First-principles data

We ran DFT (r2SCAN) on InNb4O5F [P4/mmm] and found that its plasma frequency is 2.54 eV, its rms Fermi velocity is 4.32 ×10⁵ m/s, its resistivity times mean free path is 36.0 ×10⁻¹⁶ Ω m², its lowest plasma frequency is 0.77 eV, its highest plasma frequency is 3.06 eV and its resistivity times mean free path along best axis is 25.1 ×10⁻¹⁶ Ω m².
When CaAu6Ge2 [P4/mmm] is calculated with DFT (r2SCAN), the states at Fermi level with spin-orbit coupling is 0.30 per eV per atom.
We ran hybrid DFT (HSE06) on tetragonal aluminum neptunium oxide Al2Np2O5 [P4/mmm, #123] and found that its calculated band gap is 1.74 eV.
When triclinic francium potassium gadolinium fluoride Fr2KGdF6 [P-1, #2] is calculated with DFT (r2SCAN), the calculated least direct gap is 6.14 eV and the calculated band gap with spin-orbit coupling is 5.97 eV.
We ran r2SCAN+rVV10 on monoclinic cesium calcium bismuth oxide CsCaBiO3 [P21/m, #11] and found that its electron density of states mass is 1.9 m_e, its effective density of conduction states at 300 K is 6.5e+19 per cm³, its distance to the next conduction band is 0.20 eV, its hole mass is 1.0 m_e, its hole density of states mass is 7.5 m_e and its effective density of valence states at 300 K is 5.2e+20 per cm³.
When orthorhombic strontium samarium copper sulfide SrSmCuS3 [Pnma, #62] is calculated with DFT (r2SCAN), the mean Bader basin volume (Sr) is 18.8 Å³, the mean Bader basin volume (Sm) is 17.3 Å³, the mean Bader basin volume (Cu) is 13.5 Å³ and the mean Bader basin volume (S) is 28.6 Å³.
When orthorhombic Ca-Mg-Al compound Ca8Mg2Al [Imm2, #44] is calculated with DFT (r2SCAN), the formation energy is -0.05 eV per atom.
We ran DFT (r2SCAN) on rhombohedral Sc-Ti-Ni-Sn compound ScTiNi2Sn2 [R3m, #160] and found that its electrons per atom (filled shells, Sc 3d) is 1.8, its band centre from the Fermi level (filled shells, Sc 3d) is -1.68 eV, its electrons per atom (filled shells, Ti 3d) is 2.8, its band centre from the Fermi level (filled shells, Ti 3d) is -1.41 eV, its electrons per atom (filled shells, Ni 3d) is 8.9 and its band centre from the Fermi level (filled shells, Ni 3d) is -1.82 eV.
We ran r2SCAN + SOC on monoclinic Bi6TiO16P2 [C2, #5] and found that its r2SCAN gap with the coupling is 3.00 eV.
We ran r2SCAN shifted to the HSE06 gap on monoclinic NaGe2O6As [C2/c, #15] and found that its onset of direct absorption at 1 per μm is 4.72 eV, its calculated onset above band gap is 0.10 eV, its onset of direct absorption at 10 per μm is 4.95 eV, its direct absorption at 589 nm is 0.00 per μm and its efficiency of an ideal solar cell 0.5 μm thick by direct absorption is 0.0 %.
When tetragonal silver tin selenide Ag4SnSe5 [I4/m, #87] is calculated with DFT (r2SCAN) (remark: metallic, and in good metals electrons carry most of the heat), the bulk over shear modulus is 2.67, the longitudinal sound speed is 3.62 km/s, the transverse sound speed is 1.81 km/s, the mean sound speed is 2.03 km/s, the Debye temperature is 216 K and the minimum lattice thermal conductivity is 0.52 W/(m K).
When monoclinic WO2Br2 [Cc, #9] is calculated with r2SCAN+rVV10, the nearest neighbours (W–O) is 1.76 Å and the nearest neighbours (W–Br) is 2.46 Å.